Computed values

ωB97M-V/SMD//B3LYP-D4 predicts that the third activated complex of the reaction in which HCl splits the gallium–antimony bond of GaCl2(H2O)-SbH2 (a cluster mimicking GaSb) in aqueous solution (3 further explicit waters, etchant at 1 mol/L, its parts already together, a path on which the metal first binds the new group; at this point: Ga-Sb breaks) (remark: the vibrations don't confirm a saddle) has a Wiberg bond order between the central Ga and the leaving Sb of 0.31 and an IAO partial charge of the leaving antimony atom of 0.46 e.
r²SCAN + T-matrix predicts that interstitial W in BN in F-43m (neutral) (remark: not checked against measurements) has a lowest resonant phonon-scattering frequency, sharp or broad, from the scattering phase shifts of 5.0 THz.
DD-RSH-CAM predicts that a P_i center in stibnite antimony sulfide (remark: a lower state may be missing; a charge may not be stable; this method missed its lab check) has a lowest stable charge state q of -3 e.
PBEsol on rescaled r²SCAN geometries gives a freestanding 0.74 nm (111) film of Mo3Si (trimolybdenum silicide) in Pm-3n, No. 223 (11 atomic layers, both faces Si-terminated, 300 K, current along [1-21]) (remark: not checked against measurements) a Sharvin conductance per unit width with E_F shifted by -0.2 eV of 3.86 G₀/nm, a Sharvin conductance per unit width with E_F shifted by -0.1 eV of 3.00 G₀/nm, a Sharvin conductance per unit width with E_F shifted by +0.1 eV of 2.05 G₀/nm and a Sharvin conductance per unit width with E_F shifted by +0.2 eV of 2.07 G₀/nm.
LC-ωPBE-D3(BJ)/SMD//B3LYP-D4 predicts that the aqueous cleavage of the Sn-O bond of Sn(CH3)2(OH)-OSn(OH)2CH3 (a cluster model of a tin-oxo resist) by HF2⁻ (3 further explicit waters, etchant at 1 mol/L, a path on which the metal first binds the new group) (remark: this method missed its lab check; includes the metal's uptake of water; the metal may hold too few waters; forms with a further bridge, which can be much lower, were left out) has a product-complex free energy at 25 °C, referenced to the free reactants of -22.1 kJ mol⁻¹.
r²SCAN+rVV10 with HSE06 band edges predicts that a P_i center in MgZnSe2 in P-4m2, No. 115 (an ordered alloy, with the pure elements as reservoirs) (remark: a lower state may be missing; not checked against measurements) has a defect formation energy E^f for a mid-gap Fermi level of 2.81 eV and a most stable charge state with the Fermi level at midgap of 0.00 e.
r2SCAN predicts that substitutional S_Ti at the coincidence-site interface of C54-structure TiSi2(001) with TiN(111) terminated by N (substituting on the most open Ti site, one solute atom per 1.38 nm², matched at 7:19 surface cells, rotated by 4.2°, TiN strained by -3.1% and -3.6%, with a the shortest axis and c the longest) (remark: not checked against measurements; an idealized interface, with no sites tried inside the TiN; may depend strongly on the coverage; the solute relaxes over 1 Å off that site) has an E_seg vs. substitutional solute in bulk TiSi2 (E_seg < 0: segregation favored) of -1.09 eV.
r²SCAN+rVV10 gives AlN (wurtzite), Li content 12.5% and P content 12.5% of cation sites (stress-free, one quasi-random Al36Li6P6N48 cell, lowest unconstrained path found for polarization reversal in 48 formula units) a transition-state cell volume normalized per cation site of 20.81 Å³, a c/a ratio at the transition state of 1.608 and a calculated band gap (at the transition state) of 0.65 eV.
PBEsol gives the band of the bend of CH bonded to two C and Co (the 2nd highest in wavenumber of 6 such; one mode per cell) at the reacting site after the step CoCp(CO)2 → Co(C5H5)(CO)* + CO* on bare Ru(0001) (1.0 nm² cell) (remark: not checked against measurements; the product may have lower forms) a surface-normal component of the infrared intensity per cell of 0.0 km/mol.
r2SCAN predicts that the C_Si–V_Si center in zinc blende SiGe in F-43m, No. 216 (an ordered alloy, charge -1, Cs symmetry, atom: the defect's C, with 4 Ge as neighbours) (remark: the ground state's spin is unsure; a nearby empty level may soften the modes too much; the cell may be too small) has an ω_E (stiffest axis, all other atoms clamped) of 507 cm-1, an Einstein wavenumber along the intermediate principal axis (all other atoms fixed) of 504 cm-1 and an Einstein wavenumber along the softest principal axis (all other atoms fixed) of 485 cm-1.
rev-vdW-DF2 predicts that an ordered monolayer of the carboxylic acid C8H8O2 (R-COOH → RCOO* + H*, R = benzyl, H* on a surface anion) on clean monoclinic HfO2(001) (2.53 molecules per nm², 2 per cell) (remark: this kind of calculation missed its lab check; such changes were mostly too negative; the surface may rebuild to a lower form; includes a rearrangement of the surface) has a coating-induced vacuum level shift without band bending of -1.52 eV.
binary-encounter-Bethe (BEB) theory on G0W0 levels//ωB97X-D3(BJ) predicts that gaseous SiCl3(OtBu) (name: (tert-butoxy)trichlorosilane) (remark: not checked against measurements) has a total cross section for ionization by electron impact at 12 eV of 0.139 Å², a total cross section for ionization by electron impact at 15 eV of 2.43 Å², a total cross section for ionization by electron impact at 20 eV of 8.29 Å², a total cross section for ionization by electron impact at 30 eV of 16.8 Å², a total cross section for ionization by electron impact at 50 eV of 23.8 Å² and a total cross section for ionization by electron impact at 70 eV of 25.2 Å².
r2SCAN predicts that an O atom (bonded to 4 Zn; 2.94 Å from the defect) at an O vacancy (charge +2; the missing O was bonded to 1 Ga and 2 Zn; nearest metals Zn at 2.3 Å, Zn at 2.6 Å, Ga at 2.9 Å, Zn at 3.1 Å and Zn at 3.1 Å) in amorphous Ga-Zn-O with Ga:Zn = 1:2 (remark: such values missed their lab check; a learned potential made the glass) has a ¹⁷O quadrupole coupling C_Q (eQV_zz/h) of 1.33 MHz and an electric-field-gradient (EFG) asymmetry η of 0.83.
LDA gives a parallel bilayer of CdI2-type ZnI2 midway between AbC AbC and AbC BcA stacking (sites lettered from the bottom, anions in capitals) (remark: not checked against measurements) an E − E(AbC AbC) of 18.39 meV per unit cell and a vdW gap d_vdW (atomic plane to atomic plane) of 3.525 Å.
ωB97M-V//ωB97X-D3(BJ) gives the gas-phase dissociation SeMe(NHtBu) → SeMe + NHtBu (remark: not checked against measurements) a 0 K bond dissociation energy of 2.26 eV.
DD-RSH-CAM predicts that Br on As's site in Ga7AlAs8 in F-43m (an ordered alloy, on the 16e site with 4 Ga neighbours at a mean 2.46 Å) (remark: spin-orbit coupling matters here, and is left out; a less sure level; may be too deep) has a double donor level (+2/+1) above E_v of 1.36 eV and a double donor level (+2/+1) below E_c of 0.35 eV.
RPBE on r²SCAN geometries gives an Al_Si center in RuSi (ruthenium monosilicide) in Pm-3m, No. 221 (rich limits set by the pure elements or spontaneous vacancies, ignoring other compounds) (remark: not checked against measurements) a solution energy of Al under Ru-rich conditions, relative to bulk Al of -1.10 eV and a solution energy of Al under Si-rich conditions, relative to bulk Al of -0.63 eV.
LAK on r²SCAN geometries gives an O atom (bonded to 1 In and 2 Ga at 1.82 to 2.06 Å) in amorphous In-Ga oxide (In:Ga = 2:1) (defect-free, quenched sample 6) (remark: such values missed their lab check; a learned potential made the glass) a ¹⁷O quadrupole coupling C_Q (eQV_zz/h) of 4.51 MHz.
rev-vdW-DF2 gives an ordered monolayer of the carboxylic acid C5H10O2 (R-COOH → RCOO* + H*, R = butyl, H* on a surface anion) on bare MgO(100) (3.79 molecules per nm², 1 per cell) (remark: this kind of calculation missed its lab check) a coating thickness t (highest atom of the surface before coating to highest atom of the monolayer, H ignored) of 5.6 Å.
rev-vdW-DF2 gives the splitting of adsorbed TaI5 into adsorbed TaI4 and one iodine adatom on Al-terminated Al3Ta(110) with aluminum predeposited at an areal density of 17.2 atoms/nm² (1.4 nm² cell) (remark: this method missed its lab check on clean surfaces' barriers; the surface itself rearranges) a transition-state energy relative to the adsorbed reactant of 0.17 eV.
PBEsol on HSE06 geometries gives a Ti_Ga center in GaP (gallium(III) phosphide) (charge -1, spin 1, about Td symmetry, nucleus: P with 3 Ga at 2.33 Å and 1 Ti at 2.45 Å, 2.45 Å from the atom with the most spin, mean of 4 alike) a net spin within the atom's Voronoi cell of 0.035 electrons.
LAK ΔSCF on r²SCAN geometries predicts that an added O atom (bonded to 6 Ti at 2.22 to 2.25 Å; 3.5 Å into the electrode from the electrode's outer plane that the polarization points towards) at O on N's site (3.5 Å into the electrode from the electrode's outer plane that the polarization points towards) in a stack of orthorhombic Hf0.5Zr0.5O2 sandwiched between two TiN(111) electrodes with 5.6 extra O/nm² (remark: atoms' shifts narrowly missed their lab check; one small model of the interface; the oxide has a head-to-head domain wall; the shift's zero is unsure by a few tenths of an eV; includes this model's interface dipole) has an O 1s core-level binding-energy shift relative to the mean line 3 to 5.5 Å from the metal in the defect-free orthorhombic Hf0.5Zr0.5O2 of -0.49 eV.
LAK on r²SCAN geometries gives an In atom (bonded to 4 O and 1 H; to 5 O without the defect; 2.12 Å from the defect) at an O vacancy holding one H (charge +1; as H on metal; the missing O was bonded to 3 In; nearest metals In at 2.1 Å, In at 2.2 Å, In at 2.2 Å, In at 3.0 Å and In at 3.5 Å) in amorphous oxide with a metal composition of In:Ga:Zn = 4:1:1 (remark: such values missed their lab check, which had only other elements; a learned potential made the glass) a quadrupole coupling constant C_Q of ¹¹⁵In of 390 MHz.
r²SCAN+rVV10 predicts that layered hexagonal (held flat) GaN with Ca on 16.7% of the cation sites and Si on 16.7% of the cation sites (clamped to the wurtzite phase's (0001) plane at 0% biaxial strain, one quasi-random Ga32Ca8Si8N48 cell) (remark: not checked against measurements) has a relative energy with respect to the wurtzite film of 502.4 meV per formula unit.
r²SCAN+rVV10 on rescaled rev-vdW-DF2 geometries predicts that F* on Mo(111) (1.9 F atoms/nm², most stable site) (remark: the same calculation in rev-vdW-DF2 missed its lab check on pure metals) has an adsorption energy of F referenced to gaseous HF minus ½ H2, negative if exothermic of -1.73 eV.
PBEsol ΔSCF on r²SCAN+rVV10 geometries gives a C atom (bonded to 2 H, O and C; one of 5 alike) of intact adsorbed Nb(OEt)5 on (101) surface of α-cristobalite SiO2 with a single-silanol density of 4.9 nm⁻² (coverage 0.61 per nm²) (remark: not checked against measurements) a core-level C 1s binding-energy shift (relative to C bonded to 2 H, O and C in gaseous Nb(OEt)5) of -0.18 eV.
HISS gives an S vacancy near the interface between amorphous Al2O3 and monolayer MoS2, Al2O3 on top (1.5 Å into the monolayer MoS2 from interface 1) (remark: one site in one model; a broken-symmetry spin state; the same calculation in HSE06 missed its lab check) a trap energy above the valence band of 1L MoS2, 0/-1 transition of 1.14 eV and a trap energy above the valence band of 1L MoS2, -1/-2 transition of 1.97 eV.
rev-vdW-DF2 gives the band of the C-H stretch of CH bonded to three Si (one mode per cell) at the reacting site before the step Cl* + H* → HCl(g) (at neighbouring atoms of two dimers in one row (Si-Cl and C-H)) on otherwise adsorbate-free Si(001)(2×1) (2.4 nm² cell) a band position (harmonic approximation) of 2913 cm-1.
r²SCAN on HSE06 geometries gives a Cr_Zr center in monoclinic zirconium dioxide (charge +1, spin 1/2, about C1 symmetry, nucleus: O with 1 Cr at 2.04 Å and 3 Zr at 2.19 to 2.34 Å, 2.04 Å from the atom with the most spin) (remark: in a test radical the isotropic part was over 25% off the all-electron value) an isotropic hyperfine parameter a for ¹⁷O of -1.20 MHz and an anisotropic ¹⁷O hyperfine coupling constant b (A∥ = a + 2b) of 3.40 MHz.
B3LYP-D4/C-PCM with no outer waters predicts that aqueous-phase [La(H3SiO4)(OH)(H2O)6]+ (square antiprismatic, singlet, ligand bound by 1 O, protonated at O ×3; ligand, in any protonation state: silicate) has a La-O(ligand) coordination bond length of 2.407 Å, a d(La–OH) of 2.486 Å, a r_min(La–O_water) of 2.660 Å and a longest La–water bond distance of 2.782 Å.
optB88-vdW//rev-vdW-DF2 predicts that the reaction Co(tmeda)(C2H5)Cl* → Co(tmeda)(C2H4)Cl* + H* on Co(0001) (tmeda: tetramethylethylenediamine) (remark: the same calculation in rev-vdW-DF2 missed its lab check; the barrier may be far too high, as the path may not begin at the reactant's lowest pose; further bonds break past the saddle) has a transition-state energy relative to the adsorbed reactant of 1.47 eV.
r²SCAN+rVV10 gives Pca2₁ Hf0.5Zr0.5O2 ((101) film at +2% biaxial strain, one quasi-random Hf16Zr16O64 cell, uniform polarization reversal with oxygen crossing the cation planes, through Pbcm) an anion switching displacement relative to the cations (mean) of 0.736 Å and an effective charge of an anion over its travel of -2.05 e.